First-principles data

## (010) orthorhombic HfO4Si surface [Cmmm, #65], 9.8 Å thin film
PBE results
electron affinity χ: 5.83 eV

## (010) orthorhombic Na2O4Se surface [Fddd, #70], 5.2 Å thin film
PBE results
electron affinity χ: 3.31 eV

## Sn3ZnO4 [I4mm], sheet, 2 layers
PBE0@PBE results
remark: doubtful
electron affinity χ: 3.00 eV

## tetragonal YOCl [P4/nmm], (100) surface, 9.8 Å film
PBE0@PBE results
electron affinity χ: 1.03 eV

## monoclinic ordered Mg0.5Zn0.5Cl2 [C2/m, #12], two-dimensional (2D) nanosheet, 1 ML
PBE0@PBE results
electron affinity χ: 2.49 eV

## (100) orthorhombic ORb surface [Immm, #71], 4.2 Å thin film
HSE06@PBE results
electron affinity χ: 0.83 eV

## (110) zinc blende GaN surface, 4.8 Å thin film
PBE results
electron affinity χ: 4.35 eV
experiment: GaN (P63mc): electron affinity = 4.11 eV

## AsCdO3, two-dimensional (2D) nanosheet
PBE+SOC results
electron affinity χ: 6.13 eV